First-principles data

LAK predicts that ReAlSn (space group P4/nmm) has a hole effective mass (harmonic mean over directions) of 0.469 mₑ.